PBEsol run on rhombohedral Zn₂Mg₃S₃Se₂ (R3m), using the Cd₃Zn₂S₃Se₂ cell parameters finished: lowest zone-center optical phonon frequency (negative if imaginary) = 34.49 cm⁻¹, ε∞ (isotropic average) = 5.304, mean long-wavelength refractive index = 2.303, optical anisotropy Δn (ne − no) = -0.086
HISS run on Ga2Se2Te (Immm) finished: lowest zone-center optical phonon frequency (negative if imaginary) = -140.4 cm⁻¹
EAM (force field) run on orthorhombic Ag₃Pd₅ (Cmmm), uniaxial [010] strain of -0.8% finished: lowest zone-center optical phonon frequency (negative if imaginary) = 78.57 cm⁻¹
r²SCAN run on rhombohedral In₂O₃ (R3̄) finished: lowest zone-center optical phonon frequency (negative if imaginary) = 112.0 cm⁻¹, ε∞ (isotropic average) = 4.251, mean long-wavelength refractive index = 2.062 [experimental value: In2O3 (Ia-3): electronic permittivity = 3.95, refractive index = 2.1]